First-principles data

* BeCd₃S₂Se₂ in No. 160: PET-OMAD-S (machine-learned potential) volume 23.5 Å³ per atom
* Cs2Be2Br3Cl3 in P1: r²SCAN conduction-band effective mass 0.39 m₀